Al2S3 [C2/m], neutral Al-on-S antisite (site 3 of 3), 60-atom cell by HSE06 → theoretical largest gap near EF 0.930 eV, theoretical electronic gap between occupied and empty levels 0.930 eV, total spin moment ms of the cell 1 μ_B, maximum atom-resolved spin moment 0.162 μ_B [experimental value: undoped Al2S3 (P61): band gap 4.1 eV]
Ti2Mo2Ru [No. 139], Mg replacing Ti (Mg_Ti), 1 in 10 by PET-MAD-S 1.6 (machine-learned potential) → substitution energy E_sub 1.58 eV
Cs2InF5 [P4/mmm], Sr substituting for Cs, 1 in 8 by TM (remark: doubtful: it includes the strain energy of another functional's geometry) → substitution energy E_sub -0.21 eV
PtNiSi [P4/nmm], (100) surface, 12.4 Å film by r2SCAN-L → E_vac − EF 4.85 eV